First-principles data

Q: What does MACE-MPA-0 (machine-learned potential) give for Cr4InAgSe8 (F-43m)?
A: The cell volume per atom is 22.7 A^3/atom.

Q: What does PBE give for Pb2TiSnO6 (P4mm) (+1.2% biaxial strain in the (110) plane)?
A: The harmonic average of the effective mass of holes over crystal directions is 0.640 m_0.

Task: estimate the PBEsol result for In2TaSc (Cmmm).
Answer: ρ 9.487 g/cc, avg. NN distance rNN 3.012 Å, unit-cell parameter a 4.250 Å, unit-cell edge length b 4.268 Å, lattice parameter c 8.791 Å and mean bond length between the In site and its 9 nearest neighbours 3.025 Å

Task: estimate the PBEsol result for FeCo (Cmm2) (biaxial ε∥ = +4.5%, (010) plane) (remark: doubtful).
Answer: energy difference ΔE with respect to the unstrained lattice 47.92 meV per atom

Task: estimate the PBE+D3(BJ) result for AlB3As4 (Imm2).
Answer: cell volume per atom 19.1 A^3/atom

Task: estimate the PBE result for LiMnO2 (P-1) (-4.5% biaxial strain in the (001) plane).
Answer: magnetization M 0.00 μB/atom

Q: What does EAM (force field) give for bcc Fe (Im-3m)?
A: The bulk elastic modulus is 166 GPa.
In experiments on it, the bulk modulus is 170 GPa (α).

Q: What does PBE0+D3(BJ) give for TiZrBa2O6 (Fm-3m) (under uniaxial strain of +0.5% in the [110] direction)?
A: The calculated direct band gap is 4.642 eV.